compound	space group	case	functional	remark	result
zinc-blende CdS	F-43m, cubic	Y-for-Cd substitution	DD-RSH-CAM	a further charge may be stable; this method missed its lab check	maximum stable charge state 1 e; lowest value of q among the stable charge states 0.00 e
In4AsP3	P-43m, cubic	interstitial N, an ordered alloy	DD-RSH-CAM	a lower state may be missing; this method missed its lab check	maximum stable charge state 1 e; lowest value of q among the stable charge states 0.00 e
diamond-cubic Ge	-	Ir substitutional	DD-RSH-CAM	a charge may not be stable; a further charge may be stable; this method missed its lab check	maximum stable charge state 1 e
BN	F-43m	interstitial Mg	DD-RSH-CAM	a further charge may be stable; a lower state may be missing; this method missed its lab check	maximum stable charge state 2 e; lowest value of q among the stable charge states 0.00 e
beta-Ga2O3	C2/m, monoclinic	interstitial Al	r2SCAN with HSE06 band edges	a lower state may be missing; a further charge may be stable	maximum stable charge state 3 e; lowest value of q among the stable charge states 2 e
HfZrO4	P-1, triclinic	Zn-for-Zr substitution, an ordered alloy	r2SCAN with HSE06 band edges	a further charge may be stable	maximum stable charge state 0.00 e; lowest value of q among the stable charge states -2 e
w-InN	-	S-for-N substitution	DFT-HSE06	a further charge may be stable; this method missed its lab check	maximum stable charge state 1 e; lowest value of q among the stable charge states 0.00 e
α-Al2O3	R-3c	Pd on Al's site	r2SCAN with HSE06 band edges	-	maximum stable charge state 1 e; lowest value of q among the stable charge states -3 e
B4 ZnO	-	interstitial Cu	r2SCAN with HSE06 band edges	a lower state may be missing	maximum stable charge state 2 e; lowest value of q among the stable charge states 0.00 e
cubic BAs	F-43m, cubic	interstitial H	DD-RSH-CAM	not checked against measurements	maximum stable charge state 1 e; lowest value of q among the stable charge states -1 e
β-MoSi2	-	interstitial Al	r2SCAN with HSE06 band edges	a further charge may be stable; a charge may not be stable; a lower state may be missing; the guest may have taken a host atom's site; this method missed its lab check	maximum stable charge state 3 e
macedonite (PbTiO3)	-	F-for-O substitution, on the 1b site with 1 Ti neighbours at a mean 1.76 Å	DD-RSH-CAM	a further charge may be stable; this method missed its lab check	maximum stable charge state 1 e; lowest value of q among the stable charge states 0.00 e
ferroelectric LiNbO3	-	Hf-for-Nb substitution	DD-RSH-CAM	a further charge may be stable; this method missed its lab check	maximum stable charge state 3 e; lowest value of q among the stable charge states -1 e
2H-WS2	P63/mmc	interstitial Mg	DD-RSH-CAM	a further charge may be stable; a lower state may be missing; this method missed its lab check	maximum stable charge state 2 e; lowest value of q among the stable charge states 0.00 e
2H-MoS2	P63/mmc	Mn on Mo's site	r2SCAN+rVV10 with HSE06 band edges	a lower state may be missing; this method missed its lab check	maximum stable charge state 1 e
zinc-blende GeSi	F-43m	Re on Si's site	DFT-HSE06	a charge may not be stable	maximum stable charge state 1 e
4H-SiC	P63mc	H on C's site, on the 2a site with 4 Si neighbours at a mean 1.89 Å	DFT-HSE06	-	maximum stable charge state 3 e; lowest value of q among the stable charge states -1 e
β-Si3N4	-	Bi-for-Si substitution	DFT-HSE06	this method missed its lab check	maximum stable charge state 1 e; lowest value of q among the stable charge states -3 e
cubic diamond (C)	-	Cd substitutional	DFT-HSE06	-	maximum stable charge state 1 e; lowest value of q among the stable charge states -2 e
cubic Dy2O3	-	As-for-O substitution	r2SCAN with HSE06 band edges	a further charge may be stable; this method missed its lab check	maximum stable charge state 5 e; lowest value of q among the stable charge states -1 e
Ge4Se3S	P-1, triclinic	interstitial B, an ordered alloy	DD-RSH-CAM	a lower state may be missing; a further charge may be stable; this method missed its lab check	maximum stable charge state 3 e; lowest value of q among the stable charge states -3 e
B4C	Cm, monoclinic	interstitial Ti	DFT-HSE06	a lower state may be missing; a charge may not be stable; this method missed its lab check	maximum stable charge state 4 e
zircon (ZrSiO4)	-	Ir-for-Zr substitution	r2SCAN with HSE06 band edges	a further charge may be stable	maximum stable charge state 2 e; lowest value of q among the stable charge states -3 e
quartz (SiO2)	P3221, trigonal	interstitial Pt	r2SCAN with HSE06 band edges	a lower state may be missing	maximum stable charge state 2 e; lowest value of q among the stable charge states -2 e
InAl7N8	Cm, monoclinic	Sn-for-In substitution, an ordered alloy	DD-RSH-CAM	a lower state may be missing; a further charge may be stable; this method missed its lab check	maximum stable charge state 1 e; lowest value of q among the stable charge states -1 e
α-SnO	P4/nmm, tetragonal	interstitial K	r2SCAN+rVV10 with HSE06 band edges	a lower state may be missing; this method missed its lab check	maximum stable charge state 1 e; lowest value of q among the stable charge states 0.00 e
ScAl7N8	Cm	Zr on Al's site, an ordered alloy, on the 2a site with 4 N neighbours at a mean 1.91 Å	r2SCAN with HSE06 band edges	this method missed its lab check	maximum stable charge state 1 e; lowest value of q among the stable charge states -1 e
InSb-I	-	Zr-for-In substitution	r2SCAN+rVV10 with HSE06 band edges	this method missed its lab check	maximum stable charge state 1 e; lowest value of q among the stable charge states 0.00 e
trigonal Te	P3121	interstitial Cu	DD-RSH-CAM	a lower state may be missing; this method missed its lab check	maximum stable charge state 1 e; lowest value of q among the stable charge states 0.00 e
In3AlAs4	P-43m, cubic	C-for-In substitution, an ordered alloy	r2SCAN+rVV10 with HSE06 band edges	this method missed its lab check	maximum stable charge state 1 e; lowest value of q among the stable charge states 0.00 e
wurtzite CdSe	P63mc, hexagonal	Si-for-Se substitution	r2SCAN+rVV10 with HSE06 band edges	a further charge may be stable; a charge may not be stable	maximum stable charge state 4 e
BiSbTe3	P2/m, monoclinic	Ta-for-Bi substitution, an ordered alloy	r2SCAN+rVV10 with HSE06 band edges	a further charge may be stable; this method missed its lab check	maximum stable charge state 2 e; lowest value of q among the stable charge states 0.00 e